Calculated properties

A Zn atom (bonded to 4 O; 3.97 Å from the defect) at an O vacancy (charge 0; the missing O was bonded to 1 In, 2 Ga and 1 Zn; nearest metals Zn at 1.5 Å, Ga at 1.7 Å, Ga at 2.3 Å, In at 2.4 Å and Ga at 3.7 Å) in low-density a-InGaZnO4 model with ρ = 5.53 g·cm⁻³ was studied in r2SCAN meta-GGA (remark: such values missed their lab check; a learned potential made the glass), where its quadrupole coupling C_Q of ⁶⁷Zn equals 24.3 MHz and its field-gradient asymmetry η equals 0.52.